DFT results

| formula | space group | case | theory | magnetic moment [μB/atom] |
|---|---|---|---|---|
| Hf₃VCN₃ | Amm2 | +1.5% shear strain between [010] and [001] | PBE | 0.12 |